DFT results

clean tungsten (110) surface, HfCl4 adsorbed on a full inhibitor layer of methanethiol (bound by MeSH → CH3S* + ½ H2; 8.1 per nm²), simulation cell cross-section 1.48 nm² | r2SCAN+rVV10 (remark: not checked against measurements) | molecular adsorption energy (negative if bound): -0.46 eV
a-SiO₂ with an OH site density of 4.1 sites/nm², H2O adsorbed on a full inhibitor layer of ethanol (bound by EtOH + OH* → C2H5O* + H2O; 3.4 per nm²), simulation cell cross-section 1.45 nm² | rev-vdW-DF2//r2SCAN+rVV10 (remark: r2SCAN+rVV10 missed its lab check on layers' densities and losses; one patch of a glass that a learned potential made; the slab has a lower form) | molecular adsorption energy (negative if bound): -0.55 eV